DFT results

At the r²SCAN level, the (Si_Hf + Y_Hf) complex in monoclinic HfO₂ (P2₁/c) (charge -1) (remark: such values missed their lab check) shows an initial-state O 1s binding-energy shift from the perfect crystal (one atom 2.9 Å from the defect's centre) of -0.91 eV, an initial-state O 1s binding-energy shift from the perfect crystal (one atom 3.1 Å from the defect's centre) of -0.68 eV, an initial-state O 1s binding-energy shift from the perfect crystal (one atom 3.3 Å from the defect's centre) of -0.43 eV, an initial-state O 1s binding-energy shift from the perfect crystal (one atom 3.5 Å from the defect's centre) of 0.42 eV, an initial-state O 1s binding-energy shift from the perfect crystal (one atom 3.8 Å from the defect's centre) of -0.36 eV and an initial-state O 1s binding-energy shift from the perfect crystal (one atom 4.1 Å from the defect's centre) of -0.81 eV.